Simulation summary

r2SCAN predicts that RbC8 (space group Fddd, No. 70) has a magnetic moment of 0.0 μB per atom.
r2SCAN+rVV10 predicts that a hexagonal V2AlC(0001)/rock-salt LiF(100) stack (remark: this method failed a lab check: work of separation) has a work of separation of 0.314 J/m².
r2SCAN+rVV10 gives a hexagonal MoSe2(0001)/monoclinic NiPS3(001) stack a work of separation of 0.328 J/m², a shortest distance across of 3.71 Å and an interface dipole of 0.126 eV.
r2SCAN+rVV10 gives a tetragonal YSi2(001)/cubic BaO(100) stack (remark: this method failed a lab check: work of separation) a work of separation of 1.19 J/m².
r2SCAN+rVV10 predicts that a hexagonal Ti5Si3(10-10)/orthorhombic ZnSiN2(010) stack (remark: this method failed a lab check: work of separation) has a work of separation of 3.09 J/m².
r2SCAN+rVV10 with HSE06 band edges gives F-43m NbFeSb(110) on P-3m1 La2O2Se(01-11) a valence offset (film less substrate) of 1.19 eV and a conduction offset (film less substrate) of -0.811 eV.
r2SCAN+rVV10 with HSE06 band edges predicts that cubic FeRh(110) on cubic CuI(110) (remark: this method failed a lab check: a barrier's change between two metals on one substrate) has an electron barrier of 1.22 eV and a hole barrier of 1.34 eV.
r2SCAN+rVV10 predicts that a chalcopyrite AgInTe2(001)/cubic CdTe(100) stack, fit 2 has a work of separation of 1.37 J/m², a shortest distance across of 2.79 Å and an interface dipole of -0.134 eV.
r2SCAN with HSE06 band edges predicts that Re on CdZnTe2(001) (remark: this method failed a lab check: a barrier's change between two contacts on one III–V crystal; this method failed a lab check: a barrier's change between two nitrides or other such compounds on Si or Ge) has an electron barrier of 0.919 eV and a hole barrier of 0.558 eV.
r2SCAN+rVV10 with HSE06 band edges predicts that rhombohedral RbLaO2(10-14) covered by rock-salt NaI(110) has a valence offset (film less substrate) of -0.922 eV and a conduction offset (film less substrate) of -1.20 eV.
r2SCAN+rVV10 with HSE06 band edges gives monoclinic HfTe3(001) on tetragonal GeO2(110) (remark: this method failed a lab check: a barrier's change between two metals on one substrate) an electron barrier of 0.230 eV and a hole barrier of 3.52 eV.
r2SCAN+rVV10 gives Aea2 Si2CN4(100) on Fm-3m Cs2SnCl6(100) a work of separation of 0.271 J/m², a shortest distance across of 2.09 Å and an interface dipole of 3.02 eV.